[DFT (r2SCAN)] ThCr2Si2-type Ir₂LaSi₂, (0 0 1) slab, slab: large: adsorption energy of N₂ calculated with the r²SCAN functional = -1.08 eV